- isolated slab of 6 cation layers cleaved from bulk rutile TiO2 (P42/mnm) along the (110) plane, 2×1 cell, bare, doped with 1 Zn for Ti and 1 O vacancy per 38 Å² cell, dopants in the middle layers: r²SCAN on r²SCAN+rVV10 geometries (remark: not checked against measurements) solution energy (taking up wurtzite ZnO and giving off rutile TiO2) 1.603 eV per Zn, magnitude of the change on doping in the vacuum-level step 0.31 eV